Computed values

oxygen on Ti(0001), after 12 L of O2 at 450 K
functional: kinetic Monte Carlo on the mean of r²SCAN and BEEF-vdW
O* coverage: 0.54 ML

oxygen adsorbed on +2%-strained Ru(0001) after dosing 30 L O2 at 200 K
functional: kinetic Monte Carlo on the mean of r²SCAN and BEEF-vdW
O* coverage: 0.79 ML

oxygen on a monolayer of Pd on Pt(111), after 100 L of O2 at 300 K
functional: kinetic Monte Carlo on r²SCAN (VASP)
O* coverage: 0.22 ML

O/Nb(110) after exposure to 1.23 L of O2 at 350 K
functional: kinetic Monte Carlo on BEEF-vdW (VASP)
O* coverage: 0.30 ML